DFT results

DFT (r2SCAN) predicts that Ni2RuRh2 (P-3m1) has a per-atom electron population of the occupied Ni(3d) states of 8.8, a mean energy of the filled nickel 3d states measured from the Fermi level of -2.13 eV, a per-atom electron population of the occupied Ru(4d) states of 7.1, a mean energy of the filled ruthenium 4d states measured from the Fermi level of -3.31 eV, a per-atom electron population of the occupied Rh(4d) states of 8.2 and a mean energy of the filled rhodium 4d states measured from the Fermi level of -3.27 eV. DFT (r2SCAN) gives nickel aluminum germanide (Ni6AlGe) (P4/mmm, No. 123) a per-atom electron population of the occupied Ni(3d) states of 8.9, a mean energy of the filled nickel 3d states measured from the Fermi level of -2.07 eV, a per-atom electron population of the occupied Al(3p) states of 2.4, a mean energy of the filled aluminum 3p states measured from the Fermi level of -4.36 eV, a per-atom electron population of the occupied Ge(4s) states of 1.5 and a mean energy of the filled germanium 4s states measured from the Fermi level of -9.69 eV. r2SCAN+rVV10 predicts that FeB12H12 (P-1) has a per-atom electron population of the occupied Fe(3d) states of 6.4, an iron 3d band centre (filled states only, valence band top at zero) of -2.99 eV, a per-atom electron population of the occupied B(2p) states of 2.4, a boron 2p band centre (filled states only, valence band top at zero) of -4.50 eV, a per-atom electron population of the occupied H(1s) states of 0.9 and a hydrogen 1s band centre (filled states only, valence band top at zero) of -4.50 eV. DFT (r2SCAN) predicts that Ca3Au4In (R-3m) has a per-atom electron population of the occupied Au(5d) states of 9.8, a mean energy of the filled gold 5d states measured from the Fermi level of -4.62 eV, a per-atom electron population of the occupied In(5s) states of 1.6, a mean energy of the filled indium 5s states measured from the Fermi level of -5.19 eV, a per-atom electron population of the occupied In(5p) states of 2.7 and a mean energy of the filled indium 5p states measured from the Fermi level of -2.67 eV.